Computed values

cubic antiperovskite Ca$_3$PN | r²SCAN | elastic tensor component C$_{11}$ 161 GPa | elastic tensor component C$_{12}$ 22.4 GPa | elastic tensor component C$_{44}$ 51.6 GPa